TASK on r2SCAN+rVV10 geometries gives 2H-MoTe2 (P63/mmc) with Sb on 1% of the Te sites (2.6×10²⁰ cm⁻³) (bulk layered crystal, periodic array of neutral dopants, at the undoped r2SCAN+rVV10 lattice, no spin-orbit coupling) (remark: not checked against measurements) a rigid-band E_V − E_F of the undoped host at the same hole density of 0.090 eV and a g(E_F) of the undoped host in the rigid-band model at equal hole concentration of 5.7e+21 per eV per cm³.